Calculated properties

At the GGA-PBEsol level, In at the Sn position (InSn) in SnGe (space group R-3m) (1 of 14 replaced) shows a substitutional energy of 0.28 eV.